NaMgCoH6 (F-43m) by DFT (r2SCAN) => highest zone-centre vibrational wavenumber excluding the longitudinal-optical (LO) shift 1961 1/cm, position of the strongest IR band 1801 1/cm, ratio of strongest-line to total infrared intensity (I_max/I_tot) 77 %, IIR of the most intense line 3758 km/mol per formula unit, ΣI_IR/V (all modes) 69.40 km/mol per Å³